O12 Sc4 Ti3 [P1, No. 1]
functional: DFT-r2SCAN
r2SCAN-calculated gap in the absence of spin-orbit effects: 3.31 eV

C7H4N2F2 [P-1, No. 2]
functional: r²SCAN+rVV10
stiffness matrix element C44: 7.5 GPa
stiffness matrix element C55: 4.5 GPa
stiffness matrix element C66: 9.5 GPa
stiffness matrix element C14: -2.8 GPa
stiffness matrix element C15: 0.6 GPa
stiffness matrix element C16: -2.0 GPa